DFT results

AgSbH4F2 (I4/mmm); HSEsol; calculated band-gap energy 0.00 eV
molybdenum diarsenide (MoAs2) (C2/m), aluminum substitutional on molybdenum (Al_{Mo}), 1 in every 12 substituted; DFT-HSE06; N(E) within ~0.4 eV of E_F 0.252 states/eV per atom
LaPd4P2 (P42/mnm), neutral N interstitial, 28-atom cell, from the pure elements; DFT-r2SCAN; E_f 0.30 eV
Ti6RuFe(100) slab (I4/mmm), 8.5 Å thick film; DFT-HSE06; calculated band-gap energy 0.00 eV
Mn2Pt9Pd (P4/mmm), neutral Pt vacancy (site 1 of 4), 48-atom cell; DFT-r2SCAN; N(E) within ~0.4 eV of E_F 0.907 states/eV per atom; spin polarization near the Fermi level 7.82 %; maximum local spin moment 4.183 μB
Co2Sb2TeS (P21); DFT-r2SCAN; mean interatomic distance between sulfur and its 4 nearest neighbouring atoms 2.474 Å; mean interatomic distance between tellurium and its 4 nearest neighbouring atoms 2.553 Å
KCN (Pmmn), (001) surface, 5.3 Å film; PBEsol+D3(BJ); IP 6.30 eV
RuAl3 (P4_2/mnm), silicon substitutional on aluminum (Si_{Al}) (9-fold site), 1 in every 24 substituted; BEEF-vdW (remark: doubtful: the moment doesn't fit the electron count, so bands are partly filled on this k-mesh); total magnetic moment per cell 0.611 μB; maximum local spin moment 0.066 μB